Calculated properties

Calculations on Fe on B's site in h-BN (space group P63/mmc) with hybrid DFT (HSE06) yield a nearest-neighbor Fe-N distance (charge state +1) of 1.74 angstrom, a distance of the Fe atom from the lattice site, charge +1 of 0.97 angstrom, a nearest-neighbor Fe-N distance (charge state 0) of 1.83 angstrom, a distance of the Fe atom from the lattice site, charge 0 of 1.04 angstrom, a nearest-neighbor Fe-N distance (charge state -1) of 1.87 angstrom and a distance of the Fe atom from the lattice site, charge -1 of 1.20 angstrom. Calculations on the formation of adsorbed cyclopentadiene and H* from cyclo[CH2CH2CHCHCH]* on Ni(111) with harmonic transition-state theory on RPBE//rev-vdW-DF2 yield a log10 of the forward rate coefficient in s⁻¹ at 200 °C of 8.5, a log10 of the forward rate coefficient in s⁻¹ at 300 °C of 9.2, a log10 of the forward rate coefficient in s⁻¹ at 400 °C of 9.8 and a lg(k_rev/s⁻¹) at 300 °C, site-normalised, unit coverages of 7.8. Calculations on the reaction O3* → O2* + O* on Ir(111) precovered with 1.2 (MeCp) per nm² (1.61 nm² cell) with rev-vdW-DF2 (remark: this method missed its lab check on clean surfaces' barriers; an adsorbed state may be short-lived; it may split as it lands; no saddle, as the path falls straight to the products; the top lies below the separated reactants or products) yield a ΔE_max of the proposed path vs. adsorbed reactant of -0.05 eV. With transition-state theory on ωB97M-V//r2SCAN+rVV10, we obtain for the reaction N-H* + Si2H6 → N-SiH3* + SiH4 on amorphous Si3N4 with 4.3 NH2 and 4.3 NH per nm² (1.16 nm² cell, gas at 10 Pa) (remark: r2SCAN+rVV10 missed its lab check on sticking probabilities; a lower path may exist; its edge-sharing tetrahedra may be unusually reactive; one patch of a glass that a learned potential made; the slab has a lower form; with estimated vibrations) an Arrhenius activation energy for reaction from the adsorbed state (250 °C) of 1.40 eV, a log10(k/s⁻¹) from the adsorbed state at 250 °C of -0.8, a lg(k_rev/s⁻¹), T = 250 °C of -6.4 and a log10 of the reaction probability per surface collision at 250 °C of -12.2. Calculations on the reaction La(OiPr)* + Cl* + iPrOH(g) → La(OiPr)2* + HCl(g) at a top La atom (originally bonded to 8 Cl) on LaCl3(10-10) surface (surface area of 1.96 nm² per cell) with HSE06-D3(BJ)//r2SCAN+rVV10 (remark: not checked against measurements) yield a reaction energy of the ligand uptake step of 0.52 eV. With HSE06 (partly with r2SCAN force constants) + T-matrix and Boltzmann transport, we obtain for Cr replacing Si in 3C-silicon carbide (space group #216) (neutral defect with 2 unpaired electrons, concentration 1 × 10²⁰ cm⁻³) (remark: the same calculation in r2SCAN missed its lab check; leaves out scattering by the defect's spin or reorientation; from a small supercell, whose images affect the defect strongly) an avg. phonon-defect relaxation rate 1/τ_def (f = 2 THz) of 0.12 ns⁻¹, an avg. phonon-defect relaxation rate 1/τ_def (f = 3 THz) of 0.72 ns⁻¹, an avg. phonon-defect relaxation rate 1/τ_def (f = 4 THz) of 3.2 ns⁻¹, an avg. phonon-defect relaxation rate 1/τ_def (f = 6 THz) of 91 ns⁻¹, an avg. phonon-defect relaxation rate 1/τ_def (f = 8 THz) of 120 ns⁻¹ and an avg. phonon-defect relaxation rate 1/τ_def (f = 12 THz) of 56 ns⁻¹. With LAK on r2SCAN geometries, we obtain for an O atom (bonded to 5 Zn; to 4 Zn without the defect; 2.64 Å from the defect) at an O vacancy (charge 0; the missing O was bonded to 1 In and 3 Zn; nearest metals Zn at 1.7 Å, In at 1.9 Å, Zn at 1.9 Å, Zn at 2.2 Å and Zn at 3.0 Å) in indium zinc oxide (amorphous, 1 In per 3 Zn) (remark: such values missed their lab check; a learned potential made the glass; it may ionize in a larger cell) an electric quadrupole coupling constant C_Q of the O-17 nucleus of -2.74 MHz. With PBE0-D3(BJ)//ωB97X-D3(BJ), we obtain for gaseous SnFBr (name: bromofluorotin) (remark: not checked against measurements) a vertical ionization potential of 10.14 eV, an adiabatic ionisation potential (AIP) of 10.01 eV, a vertical EA of 1.26 eV, an EA_adiab of 1.46 eV and a vertical detachment energy of the anion of 1.58 eV. With r2SCAN-D4//ωB97X-D3(BJ), we obtain for the gas-phase dissociative electron attachment e⁻ + SiMe3Br → SiMe2Br + CH3⁻ (remark: not checked against measurements) a thermochemical reaction threshold ΔE(0 K) of 3.73 eV. With B2GP-PLYP-D3(BJ)//ωB97X-D3(BJ), we obtain for the gas-phase ion-pair formation e⁻ + GeCl(NH2) → GeCl⁺ + NH2⁻ + e⁻ (remark: not checked against measurements) a thermochemical reaction threshold ΔE(0 K) of 10.45 eV. Calculations on an isolated pair of neutral Rh and Cs atoms (lowest electronic state found, classical scattering by the repulsive part of the potential, by centre-of-mass energy) with scalar-relativistic MP2 (remark: not checked against measurements; far from CCSD(T), as second order isn't enough) yield a transport cross section at 100 eV of 5.25 Å². With r2SCAN+rVV10, we obtain for MeNH2 adsorbed on bare α-Al2O3(0001) (not dissociated, surface concentration 0.73E14 cm-2) an adsorption energy E_ads (negative = exothermic) of -2.05 eV.